{"compound": "monoclinic Al7Ba2CdIr2", "space_group": "P2/m", "method": "GGA-PBEsol", "volume per atom [A^3/atom]": 21}
{"compound": "rhombohedral GaIn3Se2Te2", "space_group": "R3m", "method": "PET-OMat-S+D3(BJ) (machine-learned potential)", "E_f [eV atom⁻¹]": -0.4}
{"compound": "rhombohedral Cu6Ga", "space_group": "R-3m", "method": "BEEF-vdW", "E_f [eV atom⁻¹]": 0.0}
{"compound": "trigonal CaNa2Se2", "space_group": "P-3m1", "method": "GGA-PBEsol", "E_f [eV atom⁻¹]": -1.4}